First-principles data

Task: estimate the DFT-PBEsol result for Ca₂Cs₂H₂ClF₃ (space group Fmmm) (remark: doubtful: the cell and its end members may not have kept one structure).
Answer: mixing energy relative to CsCaHF₂ and CsCaHCl₂ in the P4/mmm structure 31.19 meV atom⁻¹

Task: estimate the DFT-HSE06 result for Cd substituting for Au (Cd_Au) in ordered K₁.₅Na₀.₅AuSb (space group Pm) (1 out of 8).
Answer: calculated widest band gap in the vicinity of the Fermi level 0.923 eV and calculated ε(lowest unoccupied) − ε(highest occupied) 0.000 eV